First-principles data

| formula | symmetry | system | method | remark | result | experiment |
|---|---|---|---|---|---|---|
| Cd3 Se2 Te3 Zn2 | #44 | +2% equibiaxial strain in (010) | HSE06 | - | lattice constant a 4.470 Å; b-axis length 4.331 Å; unit-cell edge length c 31.82 Å; calculated density 5.439 g cm⁻³; average nearest-neighbor distance ⟨dNN⟩ 2.688 Å; shortest Te–X distance (X in the first shell) 2.667 Å | - |
| B2 Br1 I5 | #6 | pressure: 6 GPa | HSE06+D3 | - | lattice constant a 6.338 Å; b-axis length 6.327 Å; unit-cell edge length c 6.364 Å; calculated density 5.514 g cm⁻³; average nearest-neighbor distance ⟨dNN⟩ 2.034 Å; shortest Br–X distance (X in the first shell) 1.885 Å | - |
| InAlBP3 | Pmn21 | - | r2SCAN | - | lattice constant a 3.717 Å; b-axis length 11.44 Å; unit-cell edge length c 5.282 Å; calculated density 3.630 g cm⁻³; average nearest-neighbor distance ⟨dNN⟩ 2.184 Å | - |
| In1 Nb1 V2 | #123 | - | r2SCAN | - | lattice constant a 3.265 Å; unit-cell edge length c 6.194 Å; calculated density 7.788 g cm⁻³; average nearest-neighbor distance ⟨dNN⟩ 2.729 Å; average bond length from Nb to its 9 closest atoms 2.720 Å; average bond length from V to its 9 closest atoms 2.775 Å | - |
| As1 In4 N1 P1 Sb1 | #8 | [010] axis strained uniaxially by -0.75% | r2SCAN | - | lattice constant a 13.73 Å; b-axis length 4.119 Å; unit-cell edge length c 7.266 Å; calculated density 5.759 g cm⁻³; average nearest-neighbor distance ⟨dNN⟩ 2.419 Å; shortest P–X distance (X in the first shell) 2.543 Å | - |
| H2I3 | Fdd2 | - | rVV10 | doubtful: the k-mesh, or the interpolation on it, may be too coarse | lattice constant a 3.074 Å; average nearest-neighbor distance ⟨dNN⟩ 2.145 Å | - |
| In1 Ni4 Y1 | #216 | - | r2SCAN | - | lattice constant a 6.988 Å; calculated density 8.534 g cm⁻³; average nearest-neighbor distance ⟨dNN⟩ 2.597 Å | a = 7.034 Å (MgCu4Sn type) |
| FrTl2NbS4 | I-42m | - | r2SCAN | - | lattice constant a 7.782 Å; unit-cell edge length c 8.612 Å; calculated density 5.431 g cm⁻³; average nearest-neighbor distance ⟨dNN⟩ 2.664 Å; mean shortest distance from S to any other atom 2.287 Å | - |